Computed values

Compound & Case & Functional & Remark & Minimum E$_{seg}$ with respect to an equivalent bulk MoSi$_2$ site (negative if bound) [eV] \\
\hline
Mg substituting for Mo at the (112)[1-10] symmetric tilt grain boundary in C11b MoSi2 & 1.22 solute atoms per nm² & r²SCAN & not checked against measurements & -1.42 \\